Computed values

Crystal, Space group, Theory, Energy of mixing from SnGe4 and SnSi4 in the C2/m structure [meV/atom]
monoclinic Sn2Si7Ge, "Cm, no. 8", PBEsol, 6.457